Calculated properties

MoAg (No. 65) (-1.6% isotropic strain within the (001) plane) was studied in MACE-MPA-0 (machine-learned potential), where its energy relative to the unstrained cell equals 10.43 meV/atom and its mean in-plane stress, positive in tension equals -6.496 GPa.